First-principles data

* Al8CuPt2Co [No. 65]: SCAN density of states within about 0.4 eV of the Fermi level 0.424 states/eV per atom
* Ga3K2 [No. 139], mercury substitutional on gallium (4-fold site), x_Hg = 3.33%: LDA theoretical widest gap near the Fermi level 0.226 eV, theoretical gap between filled and empty levels 0.000 eV
* WNbS2Se2 [No. 6]: PBE+D3(BJ) density of states within about 0.4 eV of the Fermi level 0.380 states/eV per atom
* TiNbO4 [No. 119]: GGA-PBEsol lattice constant a 3.903 Å, lattice constant c 9.551 Å, density 4.675 g/cm³, mean distance to the nearest neighbour 1.988 Å, shortest distance between two atoms 1.987 Å
* palladium diselenide [No. 205], (110) facet, 6.7-Å-thick slab: r²SCAN (remark: doubtful: it includes the strain energy of another functional's geometry) surface energy 0.6 J/m²
* ordered Ge0.25Si0.75O2 [No. 65], (010) facet, 9.1-Å-thick slab: GGA-PBE theoretical smallest direct gap 2.183 eV
* CdI2-type platinum diselenide, 2D form, 3-layer slab: vdW-DF-C09 (remark: doubtful: the gap is so narrow that the bands may be crossed or inverted) theoretical smallest direct gap 0.711 eV
* ZnSeO4 [P2/c]: HSE06@PBE theoretical band gap 2.0 eV